Calculated properties

Crystal, Space group, Case, Functional, Remark, Magnetic moment [μB per atom]
CrTi2MoN4, R3m, on the lattice of CrTi2ZrN4, r2SCAN, doubtful, 0.24
NbSnTi2, P42/mmc, -, r2SCAN+rVV10, -, 0.43
Co4Ga3V, Cmmm, "Cmmm ordered phase, 33% dissimilar pairs", r2SCAN+rVV10, -, 0.32
Fe4CoPdMn2, I4/mmm, -, r2SCAN, -, 2.39
NiO3Sc, R3c, -, LDA, -, 0.11
CoRu2PdGe4, Pm, -, rMS-RPBEl, -, 0.06
Sr2LaRuO6, P-1, -, HSE06, -, 0.30
ClCuLaO7Sb2, P4/mmm, under 6 GPa, r2SCAN, -, 0.09
perovskite LuNiO3, Pnma, "+2.25% shear, axes [010] and [100]", HSE12, -, 0.20
As4BaCaMn4, Pm, -1% (001) biaxial strain, r2SCAN, doubtful: the result may have an error that comes from the set-up or the analysis, 0.01
FeIrNbNi, Pmmm, -4.5% (001) biaxial strain, SCAN+rVV10, -, 0.39
C2H8MnN2O4Te2, P21/c, under 8 GPa, N12, -, 0.26
Mo2VSe2Te4, P3m1, +2% biaxial strain in the (0001) plane, vdW-DF2, -, 0.13
MnO6SrTe, P312, -, MS-PBEl, -, 0.33
CuFe3, P63/mmc, -, r2SCAN+rVV10, -, 2.09
Co4Ga2MnV, R-3m, "R-3m ordered phase, 50% dissimilar pairs", r2SCAN, -, 0.82
BaLaFeRuO6, P-42c, -, HSE06, doubtful, 0.40
BaK2MnO8V2, P-3m1, -1% (11-20) biaxial strain, HSE12, -, 0.36
NpNi2Ge2, P4/mmm, -, r2SCAN, -, 0.00
BaLaMn2S5, P4/mmm, +0.75% biaxial strain in the (001) plane, vdW-DF-cx, -, 0.94
MnCo3Ga2, P-3m1, at 6 GPa, optB88-vdW, -, 0.72
Al2Fe9Ga, C2/m, ordered variant in C2/m, SOGGA, -, 1.47
Co3MoSi2, P4/mmm, -, PBEsol, -, 0.23
NpIr2Si2, P4/nmm, +0.75% uniaxial strain along [001], r2SCAN+SOC, not the ground state, 0.67